First-principles data

Be₂Cd₂HgS₅ in #160; RS-DDH; theoretical E_gap 2.2 eV
InAl7N5AsP2 in Pm, +1% uniaxial strain along [010]; GW (G0W0@HSE06); theoretical E_gap 1.1 eV
GaLaSi in #47; rVV10; theoretical E_gap 0.0 eV
B1 OZn, uniaxially strained by +0.75% along [001]; HSE06; theoretical E_gap 2.5 eV [observed: OZn (phase not stated): band gap = 3.4 eV (intrinsic, undoped)]
Na2LiSbSe4 in I-4; MS2; theoretical E_gap 2.0 eV
ordered PdIn₀.₅Ga₀.₅ in #123; HSE06; theoretical E_gap 0.0 eV
RhSi₂Ta₂ in #127; HISS; theoretical E_gap 0.0 eV
CdN₂Si in #122, +2.4% biaxial strain in (001), no Poisson relaxation; HSE06; theoretical E_gap 2.8 eV